When the gas-phase oxidative addition Rh(CH2CHCH2)(CO) + N2H4 → Rh(CH2CHCH2)(NH2)2(CO) is calculated with ωB97X-D3(BJ) (remark: spin-contaminated), the ΔS‡(298 K, 1 bar) relative to separated reactants on the singlet surface is -173.3 J/(mol K) and the zero-point vibrational energy contribution to the enthalpy of activation from separated reactants along the singlet path is -4.0 kJ/mol.

When Pt at an interstitial site in gallium nitride (charge +1, spin 1/2, about C1 symmetry, nucleus: N with 3 Ga at 1.90 to 2.10 Å and 1 Pt at 1.95 Å, 1.95 Å from the atom with the most spin) is calculated with HSE06, the integrated p spin density inside the atomic PAW sphere is 0.217 electrons.

When the reaction Si-Si + NH3 → Si-NH2 + H-Si of one molecule with one Si-Si bond in glassy SiO_x at x = 1.75 (Si₄₀O₇₀ structural model) (mean from a sample of 3 typical bonds) is calculated with r²SCAN on r²SCAN+rVV10 geometries (remark: barely checked against measurements; the glass is a bond-switching model; probably about 0.2 eV too low, to judge by coupled cluster on molecules; many such bonds gave no path; at some sites the search may have missed a lower form), the transition-state energy relative to the gas-phase molecule and pristine glass is 3.09 eV.

We ran harmonic transition-state theory on RPBE//rev-vdW-DF2 on the elementary step Cu(hfac)(cod)* → Cu(cyclo[CH₂CH₂CHCHCH₂CHCHCH])(hfac)* + H* on θ-CuAl₂(001) (Al termination) precovered with 3.8 CH₃/nm² (1.83 nm² cell, cod: 1,5-cyclooctadiene, hfac: hexafluoroacetylacetonate) (remark: the surface itself rearranges; a bond is so stretched that an adsorbate may be little more than its pieces; an adsorbed state may be short-lived; it may split as it lands; the search may have missed a lower arrangement of the layer; may be too fast, as any rise to the separated fragments isn't counted) and found that its log10 of the forward rate constant in s⁻¹ at 200 °C is -3.6, its log10 of the forward rate constant in s⁻¹ at 300 °C is -0.7 and its log10 of the forward rate constant in s⁻¹ at 400 °C is 1.4.